DFT (r2SCAN) run on tetragonal GeP (space group I4mm) finished: net moment = 0.0 μB/atom
vdW-DF-cx run on LuSe2 (space group Pnma) finished: volume = 27 Å³/atom
Boltzmann equation in r²SCAN run on Mg₃V₂O₈ (space group No. 64) finished: share of the lattice thermal conductivity that is tunnelling between modes at 300 K by the Boltzmann equation in r2SCAN = 6.22 %, ratio of the best direction's lattice thermal conductivity to the worst's at 300 K by the Boltzmann equation in r2SCAN = 1.22, lattice thermal conductivity in its worst direction at 300 K by the Boltzmann equation in r2SCAN = 8.65 W/(m K), mean width of the phonons, as a share of their frequency, at 300 K by the Boltzmann equation in r2SCAN = 1.43 %, mean lattice thermal conductivity in r2SCAN at 300 K = 9.5 W/(m K)
DFT (r2SCAN) run on Mg2TiB6 (space group P6/mmm) finished: calculated band gap = 0.0 eV
r²SCAN+U run on SrCu₁₀O₆ (space group No. 41) finished: bulk modulus = 66 GPa
hybrid DFT (HSE06) run on MgBe₂O₃ (space group No. 60) finished: calculated least direct gap = 6.99 eV, density = 3.07 g/cm³, energy above competing phases = 58 meV/atom
DFT (r2SCAN) run on SmRhS3 (space group Pnma) finished: bulk modulus = 103 GPa
hybrid DFT (HSE06) run on NiGeO₃ (space group No. 12), temperature: 300 finished: share of the heat-carrying phonons' scattering that is by four-phonon collisions at 300 K by the Boltzmann equation in HSE06 = 4.6 %, free path beyond which half of the heat is carried at 300 K by the Boltzmann equation in HSE06 = 83.2 nm
DFT (r2SCAN) run on Ba₂Pd (space group No. 227) finished: density = 4.56 g/cm³, cohesive energy = 3.17 eV/atom
DFT (r2SCAN) run on CuSi₂P₃(11-1) slab (space group No. 9) (remark: may be polar) finished: surface energy = 1.0 J/m2
DFT (r2SCAN) run on Ti₁₁N₂₀ (space group No. 123) finished: bulk modulus = 168 GPa
r²SCAN+rVV10 run on In4Al15BAs20 (space group P1), (10-3) surface finished: surface energy = 0.8 J/m2